Simulation summary

DFT (r2SCAN) gives Ir4SrSi2 [P42/mnm, No. 136] a density of states at the Fermi energy including spin-orbit interaction of 0.45 per eV per atom. DFT (r2SCAN) predicts that In3Au2Sc3 [P-62m, No. 189] has a density of states at the Fermi energy including spin-orbit interaction of 0.50 per eV per atom. DFT (r2SCAN) predicts that VHf6As2 [P-62m, No. 189] has a density of states at the Fermi energy including spin-orbit interaction of 0.69 per eV per atom. DFT (r2SCAN) gives Hf3Pd2PtAl3 [P-6] a density of states at the Fermi energy including spin-orbit interaction of 0.45 per eV per atom. DFT (r2SCAN) predicts that GaAu4Ge [P4/mmm, No. 123] has a density of states at the Fermi energy including spin-orbit interaction of 0.35 per eV per atom. DFT (r2SCAN) predicts that PtAg3 [Pm-3m] has a density of states at the Fermi energy including spin-orbit interaction of 0.30 per eV per atom. DFT (r2SCAN) predicts that GaAu2Cu6 [C2/m, No. 12] has a density of states at the Fermi energy including spin-orbit interaction of 0.28 per eV per atom. DFT (r2SCAN) gives In2Au6Ag [P42/mnm, No. 136] a density of states at the Fermi energy including spin-orbit interaction of 0.24 per eV per atom.